First-principles data

At the rev-vdW-DF2 level, solid Er(C11H20N2)(C11H19N2)3 (C11H20N2 has SMILES CC(C)(C)c1cc(C(C)(C)C)[nH]n1, C11H19N2 has SMILES CC(C)(C)c1cc(C(C)(C)C)[n-]n1) (molecular solid, space group: P21/c, formula units per primitive cell: 4) shows a ⟨Er–N⟩ of 2.317 Å, a smallest intermolecular H–H separation of 2.19 Å, a nearest C–H distance between neighboring molecules of 2.78 Å and a smallest intermolecular C–C separation of 3.38 Å.